Calculated properties

r2SCAN+rVV10 gives the etch step (*Ge)2(*GeH)Ge• + COF2(g) → (*Ge)2(*GeH)GeF + COF(g) (the dangling bond taking F from COF2) on hydrogen-passivated Ge(100)-2×1 surface with one hydrogen atom on each dimer atom (supercell cross-section 1.28 nm²) a length of the new Ge-F bond in the product of 1.77 Å.